| Crystal | Case | Theory | Remark | Biaxial strain of the α-In2Se3-type In2Te3 layer [%] | Absolute value of the vacuum potential step across an isolated α-In2Se3-type In2Te3 layer held at this lattice [V] | SnSe2 layer strain (biaxial) [%] |
|---|---|---|---|---|---|---|
| 1L-SnSe2 on polar 1L-In2Te3 (α-In2Se3 type) | 2×2 on √3×√3 cells, rotated by 30°, the polar layer strained to fit | r2SCAN+rVV10 | not checked against measurements | 1.89 | 0.975 | 0.00 |